First-principles data

GGA-PBEsol run on AlB2As3 (space group P3m1, No. 156) finished: lowest zone-centre optic mode frequency (negative when imaginary) = 73.41 cm^-1
mBEEF run on cubic Laves phase ZrNi2 finished: D(E) averaged from about 0.2 eV below to about 0.2 eV above E_F = 0.922 states/eV per atom